thermal ALD of Mo on Mo(110) from Mo(CH2CHCHCH2)3, then O2, then NH3, doses: 10 Pa for 2 s then 100 Pa for 10 s then 100 Pa for 10 s, with 5 s purges by a mean-field microkinetic model on RPBE//rev-vdW-DF2 (worse than guessing on published processes) (remark: this model missed its lab check; depends on steps whose barriers are unknown; the precursor already loosens a ligand as it lands; the model has no sink for the precursor's carbon, so any that stays limits growth; saturation is unsure, as dense layers rebuild the surface; no growth of Mo, with solid Mo4O11 favoured; that may be false, as this functional puts deposition too far uphill) → net per-cycle Mo growth at 100 °C 0.00 atoms/nm², net per-cycle Mo growth at 200 °C 0.00 atoms/nm²
thermal atomic layer deposition of MoSi2 on the Si-terminated (10-11) surface of hexagonal MoSi2 using MoCl5 followed by Si2H6, doses: 10 Pa for 2 s then 100 Pa for 10 s, with 5 s purges by a mean-field microkinetic model on r²SCAN+rVV10//rev-vdW-DF2 (worse than guessing on published processes) (remark: this model missed its lab check; some by-products' volatility is assumed; saturation is unsure, as dense layers rebuild the surface; no growth of MoSi2; that may be false, as this functional puts deposition too far uphill; the amount may depend on the film's assumed reach) → net per-cycle Mo growth at 100 °C 0.00 atoms/nm², net per-cycle Si growth at 100 °C 0.00 atoms/nm², net per-cycle Mo growth at 200 °C 0.00 atoms/nm², net per-cycle Si growth at 200 °C 0.00 atoms/nm², net per-cycle Mo growth at 300 °C -0.061 atoms/nm², net per-cycle Si growth at 300 °C -0.12 atoms/nm²
thermally activated (plasma-free) ALD of Mo3Si on Mo3Si(110) with Si termination, half-cycles in the order MoOCl4, SiH3Cl, doses: 10 Pa for 2 s then 100 Pa for 10 s, with 5 s purges by a mean-field microkinetic model on RPBE//rev-vdW-DF2 (worse than guessing on published processes) (remark: this model missed its lab check; some by-products' volatility is assumed; saturation is unsure, as dense layers rebuild the surface; etching; that may be false, as this functional puts deposition too far uphill; the amount may depend on the film's assumed reach; etching may be this functional's error) → net per-cycle Mo growth at 300 °C -11 atoms/nm², net per-cycle Si growth at 300 °C -3.8 atoms/nm², net per-cycle Mo growth at 400 °C -11 atoms/nm², net per-cycle Si growth at 400 °C -3.8 atoms/nm²